{"formula": "Mn6Si2B", "sg": "P-62m", "xc": "r²SCAN", "theoretical bandgap energy [eV]": 0.00}
{"formula": "triclinic SnFe8Se18", "sg": "P-1", "xc": "r²SCAN+rVV10", "theoretical bandgap energy [eV]": 0.33}
{"formula": "Ti3Fe4Si", "sg": "Im-3m", "xc": "r²SCAN", "shear modulus G [GPa]": 140, "Young's modulus E [GPa]": 349}
{"formula": "cubic KTaB2O6", "sg": "Pa-3", "xc": "r²SCAN", "V/N [Å3/atom]": 11.7}
{"formula": "triclinic MoSn30KSe32", "sg": "P1", "xc": "r²SCAN+rVV10", "shear modulus G [GPa]": 18, "Young's modulus E [GPa]": 44}
{"formula": "YScSb", "sg": "P4/nmm", "xc": "r²SCAN+rVV10", "shear modulus G [GPa]": 48, "Young's modulus E [GPa]": 119}
{"formula": "orthorhombic MgZnAlO5B", "sg": "Pmc21", "xc": "r²SCAN", "shear modulus G [GPa]": 90, "Young's modulus E [GPa]": 234}
{"formula": "SrBiSe2", "sg": "R-3m", "xc": "r²SCAN+rVV10", "ΔHf [eV/atom]": -1.13}